Computed values

Task: estimate the HSE06 ΔSCF on r2SCAN+rVV10 geometries result for a C atom (in C3H8Si; bonded to 2 H and Si) of the adsorbed product of the step O-SiMe3* + H → O-SiMe2(CH2)* + H2 (earlier: SiMe3(NMe2) binds at O-H and loses NMe2 as HNMe2) on α-cristobalite SiO$_{2}$(101) surface with 4.9 single silanol groups per nm² (surface coverage 0.61 nm⁻²) (remark: its lab check passed, but had no case like this; the product may have lower forms; less sure, as electrons probably drifted into a level that the hole pulls down; about the mean of a spin-split line).
Answer: carbon 1s ionisation energy referred to the adsorbate-free surface's vacuum level after calibration against a single measured line 290.43 eV

Task: estimate the HSE06-D3(BJ)//r2SCAN+rVV10 result for the etch step *HfF2 + HF(g) → *HfF2-F + H (on 1 O) (HF splitting its H-F bond; once the site has reacted with 2 HF) on m-HfO$_{2}$(001), clean surface (1.06 nm² surface cell) (remark: not checked against measurements; a barrierless path may exist; a higher saddle may lie on the way; a lower path may exist; the saddle covers only a later part of the step; the saddle may be that of another motion; the surface is metastable, as it has a lower form).
Answer: activation energy from the adsorbed state 0.40 eV and transition-state energy relative to the separated reactants -0.07 eV

Task: estimate the HSE06 (partly with r2SCAN force constants) + T-matrix and Boltzmann transport result for a vacancy on O's site in ZnInGaO4 in R3m (ordered model, (1 Ga + 3 Zn)-coordinated O site, charge +2, no free-carrier scattering, 1e20 defects/cm³, averaged over directions) (remark: the same calculation in r2SCAN missed its lab check on dopants that give free carriers; the defect's scattering is probably a little low; the real, disordered material conducts heat much less well; probably a little high, from the phonon mesh; a lower structure may have been missed; this charge state may not be the stable one).
Answer: lattice thermal conductivity reduction at 300 K 27 % and thermal resistivity increment ΔW (300 K) 15 m K/kW